Simulation summary

Compound, Symmetry, Case, Theory, Remark, Result
"freestanding HfO2 membrane with (100) faces and 6 cation layers, derived from the polar oIII polymorph (Pca2_1)", -, "P ∥ c, 1 HF(ads) per face, 25 Å² cell", r²SCAN+rVV10, not checked against measurements, mean bond length of OH bound to 2 cations (at the surface) 2.15 Å; mean Bader charge of OH bound to 2 cations (at the surface) -0.68 e
TaBe12, I4/mmm, r2SCAN structure, LAK + Boltzmann transport with a constant mean free path, the same calculation in r2SCAN missed its lab check, apparent carrier density from the size of the mean Hall coefficient at 295 K 2.26 ×10²² cm⁻³; Hall mobility at 295 K per nm of mean free path 1.77 cm²/(V s)
sinoite (disilicon dinitride oxide), -, Fe in an interstitial position, DD-RSH-CAM, a lower state may be missing; this method missed its lab check on levels, zero phonon line (hole capture at charge +1) 4.30 eV; relaxation energy (hole capture at charge +1) 0.80 eV; mean phonon energy (hole capture at charge +1) 87 meV; lower bound on the Huang Rhys factor (hole capture at charge +1) 9.2; classical barrier to nonradiative capture (hole capture at charge +1) 3.85 eV; emission peak if radiative (hole capture at charge +1) 3.50 eV
overlayer of CO on Si-terminated C54-phase TiSi2(111), -, 1.36 nm² surface supercell, r²SCAN+rVV10//rev-vdW-DF2, not checked against measurements; the surface itself rearranges, mean adsorption energy per adsorbate (negative if bound) (8.8 per nm²) -0.84 eV; mean adsorption energy per adsorbate (negative if bound) (11.0 per nm²) -0.75 eV; mean adsorption energy per adsorbate (negative if bound) (13.2 per nm²) -0.66 eV
(101) surface of α-cristobalite SiO2 with 4.9 Q³ silanols/nm², -, "band of the antisymmetric Si-H stretch of SiH2 bonded to I and O (one mode per cell) at the reacting site before the step O-SiH2I* + H2O → O-SiH2(OH)* + HI (earlier: SiH2I2 binds at O-H and loses I as HI), 1.6 nm² supercell", r²SCAN+rVV10, such values missed their lab check in r2SCAN+rVV10, harmonic wavenumber 2279 cm-1; anharmonic wavenumber (Morse estimate) 2201 cm-1; harmonic wavenumber with D in place of H 1650 cm-1
InF3(01-12) surface, -, "ligand transfer F* + SiHCl(CH3)2 → Cl* + SiHF(CH3)2, which hands Cl to a top In atom (originally bonded to 6 F), surface unit cell of 1.17 nm²", transition-state theory on ωB97M-V//r²SCAN+rVV10, r2SCAN+rVV10 missed its lab check on barriers, "log10 of the rate of crossing the barrier in s⁻¹ (from the gas at 1 Torr, per free site, 150 °C) 3.5; log10 of the rate of crossing the barrier in s⁻¹ (from the gas at 1 Torr, per free site, 250 °C) 3.1; log10 of the rate of crossing the barrier in s⁻¹ (from the gas at 1 Torr, per free site, 350 °C) 2.8; log10 of the rate constant of crossing the barrier in s⁻¹ (from the adsorbed state, 150 °C) 10.8; log10 of the rate constant of crossing the barrier in s⁻¹ (from the adsorbed state, 250 °C) 11.3; log10 of the rate constant of crossing the barrier in s⁻¹ (from the adsorbed state, 350 °C) 11.6"
BOC(CF3)(CHC(CF3)(O)) adsorbed on the Cu (111) facet, -, -, rev-vdW-DF2, -, shortest bond from adsorbate B to surface Cu 2.02 Å; shortest bond from adsorbate O to surface Cu 2.12 Å; B-O bond length within the adsorbate 1.35 Å; longest O-C bond length within the adsorbate 1.34 Å; longest C-C bond length within the adsorbate 1.55 Å; longest C-F bond length within the adsorbate 1.36 Å
adsorbed WBr5 + adsorbed H → adsorbed WBr4 + adsorbed HBr on Si-terminated tetragonal WSi2(112), -, -, r²SCAN+rVV10//rev-vdW-DF2, the same calculation in rev-vdW-DF2 missed its lab check, activation barrier from the separately adsorbed reactants 2.26 eV
Σ19 (331)[1-10] symmetric tilt grain boundary in fcc Ir, -, -, r²SCAN + Landauer transport, this method missed its lab check, specific resistance 0.656 fΩ m²; mean electron reflection probability 56.6 %; Landauer conductance per area 0.8623 ×10¹⁵ S/m²
a-Ta2O5 with an OH site density of 4.7 sites/nm², -, "reaction HfCp2Me2 → Hf(C5H5)2Me* + Me* (HfCp2Me2 = bis(cyclopentadienyl)dimethylhafnium), 1.27 nm² surface unit cell", optB88-vdW//r²SCAN+rVV10, not checked against measurements; one patch of a glass that a learned potential made; the slab has a lower form, reaction energy (from the separated reactants to the adsorbed products) -1.65 eV
underdense amorphous InGaZnO4 of density 5.24 g/cm³, -, "Zn atom (bonded to 4 O at 1.95 to 2.08 Å), defect-free quenched configuration #1", LAK on r²SCAN geometries, such values missed their lab check; a learned potential made the glass, quadrupole coupling C_Q of ⁶⁷Zn -19.9 MHz
gaseous TiCl2(NEtMe), -, name: dichloro(ethylmethylamido)titanium, binary-encounter-Bethe (BEB) theory on Hartree-Fock orbitals with an ωB97M-V threshold, not checked against measurements; Hartree-Fock's electronic state may differ from DFT's, total electron-impact ionization cross section at 8 eV 0.00939 Å²; total electron-impact ionization cross section at 10 eV 0.206 Å²; total electron-impact ionization cross section at 12 eV 0.480 Å²; total electron-impact ionization cross section at 15 eV 2.22 Å²; total electron-impact ionization cross section at 20 eV 6.53 Å²; total electron-impact ionization cross section at 30 eV 12.7 Å²